SrH<sub>12</sub>O<sub>6</sub>Cl<sub>2</sub> in P321, trigonal, Te at the Cl position (Te<sub>Cl</sub>), 1 out of 4; r2SCAN; energy of substitution: 3.44 eV